First-principles data

* hydroxyl-covered (0001) face of alpha-Al<sub>2</sub>O<sub>3</sub> bearing 15.3 bridged OH groups per square nanometre, surface O atom (bonded to H and 2 Al, and to Ti of the adsorbate; donating 2 H bonds to O; 0.1 Å above the adsorbate-free surface's top heavy atom) beside intact adsorbed Ti(OiPr)4, adsorption density 0.73 nm⁻²: HSE06 ΔSCF on r2SCAN+rVV10 geometries (remark: its lab check passed, but had no case like this) E<sub>B</sub>(O 1s) (adsorbate-free surface E<sub>vac</sub> = 0, calibrated to one experimental line) 535.56 eV, O 1s relative binding energy (substrate line set to zero) 1.41 eV
* hydroxylated monoclinic HfO2(-111), with 2.3 terminal OH and 2.3 bridging OH per nm², surface O atom (bonded to 3 Hf; 1.3 Å below the surface's top heavy atom; one of 3 alike): HSE06 ΔSCF on r2SCAN+rVV10 geometries (remark: its lab check passed, but had no case like this) binding energy E<sub>b</sub> of the oxygen 1s level with respect to the vacuum level on a scale anchored to one measured peak 534.73 eV, O 1s relative binding energy (substrate line set to zero) -0.46 eV
* Ir(111), with a quarter layer of O in fcc hollows (2×2), O atom (bonded to H and C, and to Ir of the surface) of intact adsorbed CF3COOH, coverage 0.98 per nm²: RPBE ΔSCF on r2SCAN+rVV10 geometries (remark: its lab check passed, but had no case like this; at best metastable, as a reacted form is lower; a bond of the surface opens) oxygen 1s electron binding energy below the Fermi level after calibration against a single experimental peak 531.47 eV
* amorphous InGaZnO<sub>4</sub> surface at a coverage of 6.9 OH per nm², surface O atom (bonded to 2 H and In; donating an H bond to Cl, donating an H bond to O; 0.3 Å above the adsorbate-free surface's top heavy atom) beside intact adsorbed ZrCl4, adsorption density 0.86 nm⁻²: HSE06 ΔSCF on r2SCAN+rVV10 geometries (remark: its lab check passed, but had no case like this; one small patch, and a learned potential made the glass; the surface is metastable, as it has a lower form; a bond of the surface opens) E<sub>B</sub>(O 1s) (adsorbate-free surface E<sub>vac</sub> = 0, calibrated to one experimental line) 537.81 eV, O 1s relative binding energy (substrate line set to zero) 3.27 eV
* α-cristobalite SiO2(101) with 4.9 single silanols per nm², O atom (in C2H7HfO3Zn; bonded to H and Hf; accepting an H bond from O) of the adsorbed product of the step Hf-O-H* + ZnEt2 → Hf-O-ZnEt* + C2H6 (earlier: HfCl4 binds at O-H and loses Cl as HCl, then H2O replaces the grafted group's Cl with OH, releasing HCl (three times)), coverage 0.61 per nm²: r2SCAN ΔSCF on r2SCAN+rVV10 geometries (remark: its lab check passed, but had no case like this; the product may have lower forms) E<sub>B</sub>(O 1s) (adsorbate-free surface E<sub>vac</sub> = 0, calibrated to one experimental line) 537.73 eV, O 1s relative binding energy (substrate line set to zero) -0.24 eV, initial-state part of BE(O 1s) − BE(substrate O 1s) -0.21 eV, ΔBE_final(O 1s) vs. substrate peak -0.03 eV
* O-terminated TiN(111) (1 ML of O on the sites of the next N layer, with H on one third of the O atoms), O atom (bonded to C, and to Ti of the surface) of intact adsorbed benzaldehyde, adsorption density 1.08 nm⁻²: r2SCAN ΔSCF on r2SCAN+rVV10 geometries (remark: its lab check passed, but had no case like this; an idealized termination; a bond of the surface opens) oxygen 1s electron binding energy below the Fermi level after calibration against a single experimental peak 531.14 eV
* bare (100)-oriented silicon surface with asymmetric dimers in a primitive (2×2) pattern, O atom (in C5MoO5; bonded to C; O-C 1.15 Å; one of 3 alike) of reacted Mo(CO)6 (split into C5MoO5 (on Si) and CO (on Si)), adsorption density 0.85 nm⁻²: PBEsol ΔSCF on r2SCAN+rVV10 geometries (remark: its lab check passed, but had no case like this; other products may be lower) E<sub>B</sub>(O 1s) (adsorbate-free surface E<sub>vac</sub> = 0, calibrated to one experimental line) 538.24 eV
* AlN(10-10) with one OH on each surface Al atom and one H on each surface N atom, surface O atom (bonded to H and Al, and to Mo of the adsorbate; level with the adsorbate-free surface's top heavy atom) beside the adsorbed product of the step O-H* + MoO2Cl2 → O-MoO2Cl* + HCl, adsorption density 1.08 nm⁻²: r2SCAN ΔSCF on r2SCAN+rVV10 geometries (remark: its lab check passed, but had no case like this; the surface is metastable, as it has a lower form; the product may have lower forms) E<sub>B</sub>(O 1s) (adsorbate-free surface E<sub>vac</sub> = 0, calibrated to one experimental line) 536.67 eV
* gaseous tris(acetylacetonato)aluminium (Al(acac)3), O atom (bonded to C and Al; one of 6 alike), isolated gas-phase molecule: HSE06 ΔSCF on r2SCAN+rVV10 geometries (remark: its lab check passed, but lacked some of these elements) binding energy E<sub>b</sub> of the oxygen 1s level with respect to the vacuum level on a scale anchored to one measured peak 536.74 eV, O 1s binding energy shift relative to O bonded to 2 H in gas-phase H<sub>2</sub>O -3.16 eV
* bare Ru(0001), O atom (in OH; bonded to H, and to 3 Ru of the surface) of reacted MeSO3H (split into CH3O2S (on Ru) and OH (on Ru)), coverage 0.99 per nm²: r2SCAN ΔSCF on r2SCAN+rVV10 geometries (remark: its lab check passed, but had no case like this; other products may be lower) oxygen 1s electron binding energy below the Fermi level after calibration against a single experimental peak 531.40 eV
* bare, unpassivated (111) Cu<sub>2</sub>O, surface O atom (bonded to 3 Cu; level with the surface's top heavy atom; one of 4 alike): HSE06 ΔSCF on r2SCAN+rVV10 geometries (remark: its lab check passed, but had no case like this; another termination may be more stable; the surface is metastable, as it has a lower form) binding energy E<sub>b</sub> of the oxygen 1s level with respect to the vacuum level on a scale anchored to one measured peak 534.98 eV, O 1s relative binding energy (substrate line set to zero) -0.69 eV
* pristine Si<sub>0.5</sub>Ge<sub>0.5</sub>(100) with buckled dimers in a p(2×2) arrangement, O atom (in ClMoO2; bonded to Mo, and to Si of the surface) of reacted MoO2Cl2 (split into ClMoO2 (on Ge and Si) and Cl (on Si)), adsorption density 0.82 nm⁻²: HSE06 ΔSCF on r2SCAN+rVV10 geometries (remark: its lab check passed, but had no case like this; one random arrangement of the alloy; other products may be lower; less sure, as electrons probably drifted into a level that the hole pulls down) E<sub>B</sub>(O 1s) (adsorbate-free surface E<sub>vac</sub> = 0, calibrated to one experimental line) 535.88 eV
* bare anatase-phase TiO<sub>2</sub> (101) substrate, surface O atom (bonded to 2 Ti, and to Mo of the adsorbate; level with the adsorbate-free surface's top heavy atom) beside intact adsorbed MoO2Cl2, adsorption density 0.86 nm⁻²: PBEsol ΔSCF on r2SCAN+rVV10 geometries (remark: its lab check passed, but had no case like this; partly dissociated, with a bond stretched by over 18%) E<sub>B</sub>(O 1s) (adsorbate-free surface E<sub>vac</sub> = 0, calibrated to one experimental line) 536.30 eV, O 1s relative binding energy (substrate line set to zero) 0.63 eV
* β-Si<sub>3</sub>N<sub>4</sub>(0001) termination carrying 6.0 NH<sub>2</sub> + 6.0 NH per nm², O atom (bonded to C and Hf; accepting an H bond from N; one of 4 alike) of intact adsorbed Hf(OiPr)4, adsorption density 0.67 nm⁻²: PBEsol ΔSCF on r2SCAN+rVV10 geometries (remark: its lab check passed, but had no case like this) E<sub>B</sub>(O 1s) (adsorbate-free surface E<sub>vac</sub> = 0, calibrated to one experimental line) 535.06 eV
* bare GaN(10-10), O atom (in C2H5O; bonded to C, and to Ga of the surface) of reacted EtOH (split into C2H5O (on Ga) and H (on N)), coverage 1.01 per nm²: HSE06 ΔSCF on r2SCAN+rVV10 geometries (remark: its lab check passed, but had no case like this; other products may be lower) E<sub>B</sub>(O 1s) (adsorbate-free surface E<sub>vac</sub> = 0, calibrated to one experimental line) 535.29 eV
* TiN(001)/a-HfO<sub>2</sub>/TiN(001) stack with 5.2 extra O atoms per nm², O atom (bonded to 1 Ti at 1.80 Å and 2 Hf at 2.08 to 2.21 Å; bonded to the added Ti; 3.9 Å into the amorphous HfO2 from the electrode's outer plane) at Ti on Hf's site (2.6 Å into the amorphous HfO2 from the electrode's outer plane) in a stack: LAK ΔSCF on r2SCAN geometries (remark: atoms' shifts narrowly missed their lab check; one small model of the interface; the stack has a lower, rebuilt form; the oxide's binding energies are probably too high) O 1s CEBE (zero at E<sub>F</sub>, scale calibrated to one measured line) 529.63 eV